First-principles data

Q: What does MACE-MPA-0 (machine-learned potential) give for a (110) slab of tetragonal PdPt5 in #123 (5.9 Å film)?
A: The E_surf is 1.90 J m⁻².

Task: estimate the DFT-HSE06 result for a neutral Mo monovacancy (next to 2 S and 4 Te) in orthorhombic Mo3WS4Te4 in #25 (24-atom cell).
Answer: theoretical gap between the highest occupied and lowest unoccupied levels 0.000 eV